| compound | space group | case | method | computed band gap Eg [eV] |
|---|---|---|---|---|
| ordered AlP0.25As0.75 | P-43m | -2% axial strain in the [001] direction | HSE06@PBE | 1.85 |
| pyrochlore Cd2Sb2O7 | - | - | DFT-PBEsol | 0.54 |
| ZnKCO3F | P-6m2 | - | HSE06@PBE | 3.16 |
| ordered ZnS0.75Te0.25 | P3m1 | - | hybrid DFT (HSE06) | 1.30 |